Task: estimate the r²SCAN result for Co<sub>4</sub>Pt(121) (I4/m).
Answer: surface energy σ 2.0 J m⁻²

Q: What does r²SCAN give for the (001) surface of Rb3ReO5 (P-421m)?
A: The surface energy σ is 0.4 J m⁻².

Task: estimate the r²SCAN result for CuAlSi<sub>2</sub>As<sub>4</sub>(211) (P-42c).
Answer: surface energy σ 0.9 J m⁻²

Q: What does r²SCAN give for MgTaN<sub>2</sub>(20-21) (P6<sub>3</sub>/mmc)?
A: The surface energy σ is 2.1 J m⁻².

Q: What does r2SCAN+rVV10 give for the (021) surface of Ba6Ag2Zn (Fmmm)?
A: The surface energy σ is 0.5 J m⁻².

Q: What does r²SCAN give for the (10-12) surface of Hf2InP (P63/mmc)?
A: The surface energy σ is 1.5 J m⁻².

Task: estimate the r²SCAN result for YTaPt<sub>2</sub>Sn<sub>2</sub>(100) (I-42d).
Answer: surface energy σ 1.8 J m⁻²

Task: estimate the r²SCAN result for the (105) surface of CaPt2Be2 (I4/mmm).
Answer: surface energy σ 1.4 J m⁻²